{"compound": "MnFeGe₂", "space_group": "P2₁", "system": "uniaxial [100] strain of +1.6%, laterally clamped", "method": "r2SCAN", "near-Fermi-level density of states (DOS, window half-width ≈ 0.2 eV) [states/eV per atom]": 0.512, "degree of spin polarisation around E_F [%]": -3.18, "largest atomic spin magnetic moment [μ_B]": 2.781}
{"compound": "SrHfRu₄Si₄", "space_group": "C2/m", "system": "+0.8% (010) biaxial strain", "method": "PBEsol", "near-Fermi-level density of states (DOS, window half-width ≈ 0.2 eV) [states/eV per atom]": 0.500, "strain energy per atom [meV/atom]": 1.610, "average in-plane stress (tensile positive) [GPa]": 1.987}
{"compound": "LiAuB₂Si₂", "space_group": "P3̄m1", "method": "PBE", "near-Fermi-level density of states (DOS, window half-width ≈ 0.2 eV) [states/eV per atom]": 0.157}
{"compound": "molybdenum (Mo)", "space_group": "Im3̄m", "method": "PBEsol", "near-Fermi-level density of states (DOS, window half-width ≈ 0.2 eV) [states/eV per atom]": 0.625, "mean Fermi speed [10⁵ m/s]": 7.925, "G_Hill [GPa]": 125.2, "isotropic Young's modulus in the Voigt–Reuss–Hill (VRH) scheme [GPa]": 326.7, "stiffness matrix element C11 [GPa]": 488.5, "stiffness matrix element C12 [GPa]": 173.4, "measured": "shear modulus 116 GPa (bcc), Young's modulus 329 GPa (fibre), C11 455 GPa (single crystal), C12 176 GPa (bcc, single crystal, 298 K)"}
{"compound": "FeB-type MnB", "space_group": "Pnma", "system": "+4.5% biaxial strain in the (001) plane", "method": "PBE", "near-Fermi-level density of states (DOS, window half-width ≈ 0.2 eV) [states/eV per atom]": 0.426, "degree of spin polarisation around E_F [%]": 21.02, "largest atomic spin magnetic moment [μ_B]": 2.003}
{"compound": "NbWZrS₆", "system": "2D slab", "method": "WC", "near-Fermi-level density of states (DOS, window half-width ≈ 0.2 eV) [states/eV per atom]": 0.468}
{"compound": "MnFePd₆", "space_group": "P4/mmm", "method": "PBEsol", "near-Fermi-level density of states (DOS, window half-width ≈ 0.2 eV) [states/eV per atom]": 0.710, "degree of spin polarisation around E_F [%]": -16.77, "largest atomic spin magnetic moment [μ_B]": 3.800}
{"compound": "CrFe₄", "space_group": "C2/m", "method": "LDA", "near-Fermi-level density of states (DOS, window half-width ≈ 0.2 eV) [states/eV per atom]": 0.966, "degree of spin polarisation around E_F [%]": 27.05, "largest atomic spin magnetic moment [μ_B]": 2.095}
{"compound": "Al₂GaPAs₂", "space_group": "Immm", "system": "under an applied pressure of 2 GPa", "method": "r2SCAN", "near-Fermi-level density of states (DOS, window half-width ≈ 0.2 eV) [states/eV per atom]": 0.357}
{"compound": "ReRu₉", "space_group": "P6̄m2", "system": "ε_biax = +1% in the (0001) plane, all other strains zero", "method": "LDA", "near-Fermi-level density of states (DOS, window half-width ≈ 0.2 eV) [states/eV per atom]": 0.797, "strain energy per atom [meV/atom]": 6.043, "average in-plane stress (tensile positive) [GPa]": 8.332}
{"compound": "Sn₂S₃Se", "space_group": "P3m1", "system": "lattice parameters set to W₂S₃Se values", "method": "optB86b-vdW", "near-Fermi-level density of states (DOS, window half-width ≈ 0.2 eV) [states/eV per atom]": 0.474}
{"compound": "TaMoS2Te2", "space_group": "P3m1", "system": "at 1 GPa", "method": "PBE+D3(BJ)", "near-Fermi-level density of states (DOS, window half-width ≈ 0.2 eV) [states/eV per atom]": 0.628}
{"compound": "Ta₆GeSi", "space_group": "Pm3̄", "system": "-0.5% (110) biaxial strain", "method": "PBEsol", "near-Fermi-level density of states (DOS, window half-width ≈ 0.2 eV) [states/eV per atom]": 1.034, "strain energy per atom [meV/atom]": 0.947, "average in-plane stress (tensile positive) [GPa]": -1.649}
{"compound": "Pt₃NiSiGe₃", "space_group": "Pm", "method": "r2SCAN", "near-Fermi-level density of states (DOS, window half-width ≈ 0.2 eV) [states/eV per atom]": 0.281}
{"compound": "Sb₂POBr", "space_group": "P4/nmm", "method": "LDA", "near-Fermi-level density of states (DOS, window half-width ≈ 0.2 eV) [states/eV per atom]": 0.177}
{"compound": "Ir₆PtNi", "space_group": "P6̄m2", "method": "LDA", "near-Fermi-level density of states (DOS, window half-width ≈ 0.2 eV) [states/eV per atom]": 1.697}
{"compound": "Ni2PAsSe6", "space_group": "Cm", "method": "rev-vdW-DF2", "near-Fermi-level density of states (DOS, window half-width ≈ 0.2 eV) [states/eV per atom]": 0.710}
{"compound": "In₄AlPSb₄", "space_group": "P4mm", "method": "WC", "near-Fermi-level density of states (DOS, window half-width ≈ 0.2 eV) [states/eV per atom]": 0.452}
{"compound": "TaW", "space_group": "Cmme", "system": "+1% (100) biaxial strain", "method": "optB88-vdW", "near-Fermi-level density of states (DOS, window half-width ≈ 0.2 eV) [states/eV per atom]": 0.726, "mean Fermi speed [10⁵ m/s]": 5.815}
{"compound": "Ti₃Ru₂Al₃", "space_group": "Pmm2", "system": "ε_[100] = -0.8%, uniaxial", "method": "r2SCAN", "near-Fermi-level density of states (DOS, window half-width ≈ 0.2 eV) [states/eV per atom]": 0.618, "degree of spin polarisation around E_F [%]": 1.91, "largest atomic spin magnetic moment [μ_B]": 0.784}
{"compound": "zinc-blende GaBi", "space_group": "F-43m", "system": "-3% biaxial strain in the (110) plane, other dimensions held", "method": "RPBE", "near-Fermi-level density of states (DOS, window half-width ≈ 0.2 eV) [states/eV per atom]": 0.095, "strain energy per atom [meV/atom]": 15.53, "average in-plane stress (tensile positive) [GPa]": -2.656}
{"compound": "PdAuAgPb", "space_group": "R3̄m", "system": "under an applied pressure of 5 GPa", "method": "PBEsol", "near-Fermi-level density of states (DOS, window half-width ≈ 0.2 eV) [states/eV per atom]": 0.323}
{"compound": "marcasite-type nickel diantimonide", "system": "-0.8% (010) biaxial strain", "method": "r²SCAN+rVV10", "near-Fermi-level density of states (DOS, window half-width ≈ 0.2 eV) [states/eV per atom]": 0.386}
{"compound": "ZrTaC2", "space_group": "R-3m", "system": "+1.2% uniaxial strain along [0001]", "method": "PBEsol", "near-Fermi-level density of states (DOS, window half-width ≈ 0.2 eV) [states/eV per atom]": 0.284, "mean Fermi speed [10⁵ m/s]": 7.259, "strain energy per atom [meV/atom]": 2.263, "σ (uniaxial, tension positive) [GPa]": 5.285}